Computed values

| crystal | space group | theory | energy of formation [eV per atom] |
|---|---|---|---|
| K2MgGeS4 | I-42m | PET-MAD-S 1.6 (machine-learned potential) | -1.26 |